Computed values

Within HSE, a silicon interstitial defect in β-Ga2O3 (charge state +4) is found to have a shortest Si–O interatomic distance of 1.62 Å and an interatomic distance r between Si and its 2nd–4th closest O atoms of 1.65 Å.